First-principles data

1. Li₄SnSiP₄ (Amm2), external pressure of 6 GPa: DFT (PBE) density of electronic states g(E) within roughly 0.2 eV on either side of the Fermi level 0.190 states/eV per atom